DFT results

With r2SCAN meta-GGA, we obtain for orthorhombic YAgHfS$_{4}$ (yttrium silver hafnium sulfide) (space group Imma) a one-dimensional r.m.s. amplitude of vibration of silver atoms at 298 K of 0.132 Å, a one-dimensional r.m.s. amplitude of vibration of yttrium atoms at 298 K of 0.106 Å, a one-dimensional r.m.s. amplitude of vibration of hafnium atoms at 298 K of 0.094 Å and a one-dimensional r.m.s. amplitude of vibration of sulfur atoms at 298 K of 0.097 Å. With r2SCAN meta-GGA, we obtain for delafossite SmCuO$_{2}$ a one-dimensional r.m.s. amplitude of vibration of samarium atoms at 298 K of 0.098 Å, a one-dimensional r.m.s. amplitude of vibration of copper atoms at 298 K of 0.118 Å and a one-dimensional r.m.s. amplitude of vibration of oxygen atoms at 298 K of 0.094 Å. Calculations on cubic MgGaF$_{6}$ (magnesium gallium fluoride) (space group Fm$\bar{3}$m) with r2SCAN meta-GGA yield a one-dimensional r.m.s. amplitude of vibration of magnesium atoms at 298 K of 0.090 Å, a one-dimensional r.m.s. amplitude of vibration of gallium atoms at 298 K of 0.085 Å and a one-dimensional r.m.s. amplitude of vibration of fluorine atoms at 298 K of 0.158 Å. Calculations on hexagonal LuCuO$_{2}$ (lutetium copper oxide) (space group P6$_{3}$/mmc) with r2SCAN meta-GGA yield a one-dimensional r.m.s. amplitude of vibration of lutetium atoms at 298 K of 0.081 Å, a one-dimensional r.m.s. amplitude of vibration of copper atoms at 298 K of 0.116 Å and a one-dimensional r.m.s. amplitude of vibration of oxygen atoms at 298 K of 0.082 Å. Calculations on Cu3VTe3S (space group R3m) with r2SCAN meta-GGA yield a one-dimensional r.m.s. amplitude of vibration of copper atoms at 298 K of 0.116 Å, a one-dimensional r.m.s. amplitude of vibration of vanadium atoms at 298 K of 0.087 Å, a one-dimensional r.m.s. amplitude of vibration of tellurium atoms at 298 K of 0.102 Å and a one-dimensional r.m.s. amplitude of vibration of sulfur atoms at 298 K of 0.102 Å. Calculations on C6H8MnO4S2 (space group P21212) with r2SCAN+rVV10 yield a one-dimensional r.m.s. amplitude of vibration of manganese atoms at 298 K of 0.120 Å, a one-dimensional r.m.s. amplitude of vibration of hydrogen atoms at 298 K of 0.207 Å, a one-dimensional r.m.s. amplitude of vibration of carbon atoms at 298 K of 0.136 Å, a one-dimensional r.m.s. amplitude of vibration of oxygen atoms at 298 K of 0.146 Å and a one-dimensional r.m.s. amplitude of vibration of sulfur atoms at 298 K of 0.131 Å. With r2SCAN+rVV10, we obtain for BaSrAg2As2 (space group P-3m1) a one-dimensional r.m.s. amplitude of vibration of barium atoms at 298 K of 0.098 Å, a one-dimensional r.m.s. amplitude of vibration of strontium atoms at 298 K of 0.100 Å, a one-dimensional r.m.s. amplitude of vibration of silver atoms at 298 K of 0.109 Å and a one-dimensional r.m.s. amplitude of vibration of arsenic atoms at 298 K of 0.101 Å. Calculations on orthorhombic Ca$_{4}$AsNTe (space group Cmcm) with r2SCAN+rVV10 yield a one-dimensional r.m.s. amplitude of vibration of calcium atoms at 298 K of 0.111 Å, a one-dimensional r.m.s. amplitude of vibration of arsenic atoms at 298 K of 0.099 Å, a one-dimensional r.m.s. amplitude of vibration of nitrogen atoms at 298 K of 0.085 Å and a one-dimensional r.m.s. amplitude of vibration of tellurium atoms at 298 K of 0.090 Å. With r2SCAN meta-GGA, we obtain for Y2CuAuO4 (space group P-6m2) a one-dimensional r.m.s. amplitude of vibration of yttrium atoms at 298 K of 0.091 Å, a one-dimensional r.m.s. amplitude of vibration of copper atoms at 298 K of 0.116 Å, a one-dimensional r.m.s. amplitude of vibration of gold atoms at 298 K of 0.103 Å and a one-dimensional r.m.s. amplitude of vibration of oxygen atoms at 298 K of 0.090 Å. With r2SCAN meta-GGA, we obtain for junitoite (CaZn$_{2}$Si$_{2}$O$_{7}$·H$_{2}$O) a one-dimensional r.m.s. amplitude of vibration of calcium atoms at 298 K of 0.090 Å, a one-dimensional r.m.s. amplitude of vibration of zinc atoms at 298 K of 0.085 Å, a one-dimensional r.m.s. amplitude of vibration of hydrogen atoms at 298 K of 0.168 Å, a one-dimensional r.m.s. amplitude of vibration of silicon atoms at 298 K of 0.072 Å and a one-dimensional r.m.s. amplitude of vibration of oxygen atoms at 298 K of 0.098 Å. Calculations on cubic PaPt$_{5}$ intermetallic (space group F$\bar{4}$3m) with r2SCAN meta-GGA yield a one-dimensional r.m.s. amplitude of vibration of protactinium atoms at 298 K of 0.072 Å and a one-dimensional r.m.s. amplitude of vibration of platinum atoms at 298 K of 0.095 Å. With r2SCAN+rVV10, we obtain for SbBrO2F6 (space group P2/c) a one-dimensional r.m.s. amplitude of vibration of antimony atoms at 298 K of 0.128 Å, a one-dimensional r.m.s. amplitude of vibration of bromine atoms at 298 K of 0.137 Å, a one-dimensional r.m.s. amplitude of vibration of oxygen atoms at 298 K of 0.184 Å and a one-dimensional r.m.s. amplitude of vibration of fluorine atoms at 298 K of 0.175 Å.